compound & symmetry & system & method & remark & isotropic ⁹¹Zr hyperfine coupling a [MHz] \\
\hline
monoclinic zirconium dioxide & P2$_1$/c, no. 14 & fluorine–chlorine defect pair (F$_{O}$–Cl$_{O}$), charge +1, spin 1/2, on the O site with 3 Zr at a mean 2.09 Å and the O site with 3 Zr at a mean 2.09 Å, about C1 symmetry, nucleus: Zr with 7 O at 2.05 to 2.26 Å, 3.23 Å from the atom with the most spin & r²SCAN on HSE06 geometries & hardly checked against measurements for such a metal; much of the isotropic part may be the PAW potential's error; the isotropic part is numerically unsure by about 3 MHz; the orbital term is left out, and may be large; the isotropic part lacks core polarization; in a test radical the isotropic part was over 25% off the all-electron value & 6.49 \\